DFT results

With r2SCAN, we obtain for cubic IrTi₃ (space group Fm3̄m) (remark: not the ground state) an E_form of -0.62 eV/atom.
With PET-MAD-S 1.6 (machine-learned potential), we obtain for triclinic ZnCu₂SiSSe₃ (space group P1) a G_VRH of 30.16 GPa, a Hill-averaged Young's modulus of 79.04 GPa, a Poisson's ratio from the Hill-averaged bulk and shear moduli of 0.310, a polycrystalline P-wave velocity of 4.679 km s⁻¹, a polycrystalline shear wave velocity of 2.454 km s⁻¹ and a θ_D from the mean sound velocity of 299.6 K.
Calculations on orthorhombic Cu₂SrO₃ (space group Cmmm) (+1.5% axial strain in the [001] direction) with PBEsol yield an average volume per atom of 13.2 Å³/atom.
Calculations on tetragonal AlBa₃O₄F (space group I4/mcm) with HSE06 yield a calculated electronic band gap of 5.51 eV.
Calculations on rhombohedral NiCrF₆ (space group R3̄) ((0001) biaxial strain, ε = -2%) with r2SCAN0 yield a calculated electronic band gap of 3.69 eV.
Experiment gives unstrained SiO2 (amorphous, fused silica) a band gap of 9.0 eV (298 K). Calculations on orthorhombic tridymite (silicon dioxide) (space group C222₁) ((010) biaxial strain, ε = +2.4%) with DSH yield a calculated electronic band gap of 10.60 eV.
Calculations on cubic ZrScP₂ (space group Fd3̄m) with r2SCAN yield an average volume per atom of 18.6 Å³/atom.
With HSEsol, we obtain for monoclinic Sn₄La₃Ge₂ (space group C2/m) a DOS within ~0.2 eV of E_F of 0.371 states/eV per atom.
Calculations on monoclinic Cu₃Ag₅ (space group P2/m) ((001) plane strained biaxially by +1.6%, remaining dimensions unchanged) with HSE06 yield a calculated electronic band gap of 0.00 eV.
Calculations on cubic Hg₃PbS₄ (space group P4̄3m) with HSE06 yield a calculated electronic band gap of 1.19 eV.
With PBEsol, we obtain for tetragonal Cd₅TiSc₄ (space group P4/mmm) a calculated electronic band gap of 0.00 eV.
Calculations on trigonal ScAgSe₂ (space group P3m1) with PBEsol yield a θ_D from the mean sound velocity of 206.0 K.